DFT results

Crystal & Space group & Case & Method & Lowest optical phonon frequency at Γ (imaginary shown as negative) [1/cm] \\
\hline
LuOBiS2 & P4/nmm, No. 129 & at the lattice parameters of LaOBiS2 & PBE+D3(BJ) & -60.54 \\